{"compound": "As replacing Si at the coincidence heterointerface of the tetragonal polymorph of MoSi2, (110) face, and the N-terminated (0001) face of WC-prototype TaN", "system": "one solute atom per 0.71 nm², matched at 4:9 surface cells, rotated by 0.1°, TaN strained by 2.8% and 2.5%", "method": "RPBE", "remark": "not checked against measurements; an idealized interface, with no sites tried inside the TaN", "lowest segregation energy, referenced to a substitutional site in bulk MoSi2 (negative values favour segregation) [eV]": -0.77}